Simulation summary

Formula  Symmetry  System  Method  HSE06 ΔE_ads(Cl) [eV]
Ni20Al3B6  Fm-3m  (111) surface  the study of adsorption in HSE06 (starting from r²SCAN's structures)  -1.686
AlRhPr(101)  Pnma, orthorhombic  -  the study of adsorption in HSE06 (starting from r²SCAN's structures)  -2.363
GaMg6Li(001)  Amm2, orthorhombic  -  the study of adsorption in HSE06 (starting from r²SCAN's structures)  -1.879
Al(111)  Fm-3m, cubic  -  the study of adsorption in HSE06 (starting from r²SCAN's structures)  -1.191